Calculated properties

Q: What does r2SCAN+rVV10 give for the reaction P=O + HCl → P(Cl)-OH of one molecule with one P=O bond in BPSG (Si28B6P4O75 model, Si:B:P = 14:3:2) (2-bond average, typical sites) (remark: barely checked against measurements; the glass is a bond-switching model; probably about 0.2 eV too low, to judge by coupled cluster on molecules; many such bonds gave no path; the molecule may have easier ways to react; at some sites it includes a lasting rearrangement of the glass)?
A: The relative TS energy ΔETS (w.r.t. the gas-phase reactant and guest-free glass) is 0.85 eV.

Q: What does PBE0-D3(BJ) on r2SCAN+rVV10 geometries give for the reaction Si-Si + HBr → Si-Br + H-Si of one molecule with one Si-Si bond in hydrogenated a-SiC containing 42 atom % H (Si40C44H60 supercell) (at one 2.39 Å bond picked for a low transition state, for a low product and as typical, with the attacked Si bonded to 2 C and 2 Si, and the leaving Si to 1 H, 2 C and 1 Si at angles of 98°, 116° and 116° to the bond) (remark: barely checked against measurements; the glass is a bond-switching model; probably about 0.2 eV too low, to judge by coupled cluster on molecules)?
A: The relative TS energy ΔETS (w.r.t. the gas-phase reactant and guest-free glass) is 1.25 eV and the reaction barrier measured from the molecule's most stable state beside the bond is 1.03 eV.